- Mo2RuRh3Si2 (space group I4mm), -1.6% uniaxial strain along [110]: vdW-DF2 calculated E_gap 0.00 eV